1. Al2SeS, sheet, on the lattice of Ga2SeS: GGA-PBEsol ionization potential 6.00 eV
2. SnGeBi4Te8, sheet: GGA-PBE ionization potential 5.01 eV